Calculated properties

B1 Ir1 in P6_3/mmc, No. 194 | MS-PBEl | atomic volume 10.3 Å^3/atom
wurtzite MgSe in P6_3mc, No. 186, +1.2% isotropic strain within the (10-10) plane | DFT (PBEsol) | atomic volume 26.4 Å^3/atom